{"formula": "gaseous GeH3(NMe2)", "case": "name: (dimethylamino)germane", "xc": "binary-encounter-Bethe (BEB) theory on Hartree-Fock orbitals with an ωB97M-V threshold", "remark": "not checked against measurements", "σ_max (total electron-impact ionization) [Å²]": 12.3, "electron energy at which the ionization cross section peaks [eV]": 70}
{"formula": "gaseous AsFCl2", "case": "name: dichlorofluoroarsine", "xc": "binary-encounter-Bethe (BEB) theory on Hartree-Fock orbitals with an ωB97M-V threshold", "remark": "not checked against measurements", "σ_max (total electron-impact ionization) [Å²]": 9.78, "electron energy at which the ionization cross section peaks [eV]": 77}
{"formula": "gaseous C2N2", "case": "name: cyanogen", "xc": "binary-encounter-Bethe (BEB) theory on Hartree-Fock orbitals with an ωB97M-V threshold", "σ_max (total electron-impact ionization) [Å²]": 5.49}
{"formula": "gaseous BMe2(iPr)", "case": "name: isopropyldimethylborane", "xc": "binary-encounter-Bethe (BEB) theory on Hartree-Fock orbitals with an ωB97M-V threshold", "remark": "not checked against measurements", "σ_max (total electron-impact ionization) [Å²]": 16.0, "electron energy at which the ionization cross section peaks [eV]": 74}